Calculated properties

When substitutional N on the S site (site 3 of 3) in TeS (P1, No. 1) (substitution level 1/12) is calculated with PBE0 (remark: doubtful: a missing or small moment may come from starting with too little spin, or none), the computed largest energy gap near the Fermi level is 0.853 eV, the computed E_LUMO − E_HOMO is 0.000 eV, the net magnetic moment of the simulation cell (spin only) is 0.000 μB and the maximum local spin moment is 0.000 μB.
We ran r2SCAN on substitutional Bi on the Cu site in H2CuSe2O6 (P21/c, No. 14) (substitution level 1/4) (remark: not the ground state) and found that its substitution energy is 0.24 eV.
When PbGeN6Br2 (Pm, No. 6) is calculated with PBEsol, the density is 5.013 g/cm3, the average distance from each atom to its closest neighbor is 1.749 Å, the unit-cell parameter a is 5.683 Å, the cell parameter along the b axis is 4.022 Å, the cell length c is 7.668 Å and the β angle of the conventional unit cell is 98.21 deg.
We ran PET-MAD-S 1.6 (machine-learned potential) on the neutral Zn self-interstitial in Pt2Zn3Sn2 (P63/mmc, No. 194) (pure-element reservoirs, 42-atom supercell) and found that its E_form is 1.49 eV.
When PtInGa (F-43m, No. 216) is calculated with WC (remark: doubtful: it includes the strain energy of another functional's geometry), the formation energy referenced to the Fm-3m phases of PtIn2 and PtGa2 is 53.57 meV/atom.
When the (100) surface plane of CaHfIr (P4/nmm, No. 129) (film 6.7 angstroms in thickness) is calculated with PBEsol, the work function Φ is 3.56 eV.
When the (001) surface plane of TiV3 (Cmcm, No. 63) (film 10.5 angstroms in thickness) is calculated with HSE06, the computed band gap is 0.00 eV.
We ran PBEsol on a neutral Ge vacancy in GeSi7 (P-4m2) (64-atom cell) and found that its computed E_LUMO − E_HOMO is 0.000 eV.
When the (010) surface plane of InGa4As5 (Cm, No. 8) (film 8.1 angstroms in thickness) is calculated with HSE06, the γ_surf is 0.61 J m⁻².
We ran r2SCAN+rVV10 on the (100) surface plane of Pb3SnSe4 (I4/mmm, No. 139) (film 15.2 angstroms in thickness) and found that its computed E_g (direct) is 0.451 eV.
We ran HSE06 on InAl4P3Sb2 (R3m, No. 160) and found that its computed band gap is 1.16 eV.
When a neutral Sr interstitial in Sr4Zn2AlSi5 (P-6m2) (36-atom cell, from the pure elements) is calculated with r2SCAN, the E_form is 2.51 eV.
We ran PBEsol on Pt2B (Pnnm, No. 58) and found that its θ_D from elastic constants is 271.8 K.
When substitutional Pt on the Ti site in rutile (titanium dioxide) (substitution level 1/8) is calculated with HSE06, the unit-cell parameter a is 4.584 Å, the cell length c is 2.961 Å, the average distance from the dopant site to its 6 nearest neighbors is 1.992 Å and the relative change in volume per atom is 0.680 %.
When the (10-10) surface plane of MgZrAl (P-62m, No. 189) (film 13.6 angstroms in thickness) is calculated with PBEsol, the density of states within about 0.2 eV of the Fermi energy is 0.811 states/eV per atom.
When neutral antisite Ba on the Sr sublattice in Ba2SrCa (P4mm, No. 99) (pure-element reservoirs, 32-atom supercell) is calculated with HSE06 (remark: doubtful: it includes the strain energy of another functional's geometry), the E_form is 0.07 eV.
We ran r2SCAN+D3(BJ) on the (100) surface plane of CaY2O2 (I4/mmm, No. 139) (film 3.9 angstroms in thickness) and found that its γ_surf is 0.87 J m⁻².
When a (110) film of ZrTiPd2 (about 13 Å thick (on the ordered crystal's own axes)) is calculated with r2SCAN, the work function Φ is 3.88 eV.
We ran r2SCAN on a neutral La vacancy (next to 4 Br and 2 Cl) in La4Br5Cl (C2/m) (30-atom cell, from the pure elements) and found that its E_form is 0.22 eV.
We ran r2SCAN+rVV10 on neutral antisite Sc on the Mn sublattice in ScMnAlS4 (Imma, No. 74) (pure-element reservoirs, 28-atom supercell) and found that its E_form is -2.54 eV.
We ran HSE06 on SrV3O7 (Pmmn, No. 59) (remark: doubtful) and found that its computed largest energy gap near the Fermi level is 3.643 eV.
We ran r2SCAN on CdHg2ZnS4 (P3m1, No. 156) and found that its formation energy from the elements is -0.54 eV atom⁻¹.
We ran TM on a two-dimensional crystal of FeC6Sn2N6 (P-3, No. 147) (N = 2 layers) (remark: doubtful: the result may have an error that comes from the set-up or the analysis) and found that its m_e* is 1.03 m_0.
We ran PBEsol on substitutional Ge on the P site in In2GaPAs2 (P1, No. 1) (substitution level 1/6) and found that its substitution energy is 1.25 eV.